Computed values

| Crystal | Symmetry | Theory | Calculated band gap [eV] |
|---|---|---|---|
| Ta2FePtSn2 | I-42d | r²SCAN | 1.00 |